Simulation summary

| Formula | System | Theory | Remark | Result |
|---|---|---|---|---|
| wurtzite ZnO(10$\bar{1}$0) hydroxylated to 3.0 terminal and 3.0 bridging OH plus 3.0 adsorbed H$_2$O per nm² | Cl atom (bonded to Zn of the surface; accepting 2 H bonds from O) of reacted MoO2Cl2 (split into ClHMoO3 (with OH from the slab, with no bond to the surface) and Cl (on Zn)), coverage 0.75 per nm² | r2SCAN ΔSCF on r2SCAN+rVV10 geometries | its lab check passed, but had no case like this; other products may be lower | Cl 2p3/2 binding energy (referenced to the vacuum level of the adsorbate-free surface, calibrated to one measured line) 203.35 eV |
| clean C54-TiSi$_2$(001) | Cl atom (bonded to Mo) of intact adsorbed MoOCl4, coverage 0.64 per nm² | r2SCAN ΔSCF on r2SCAN+rVV10 geometries | its lab check passed, but had no case like this; the thin slab distorts; the surface is metastable, as it has a lower form; partly dissociated, with a bond stretched by over 18%; at best metastable, as a reacted form is lower; a charge-transfer final state, so the main line may lie higher | BE(Cl 2p3/2) relative to the Fermi edge with single-line experimental calibration 196.97 eV |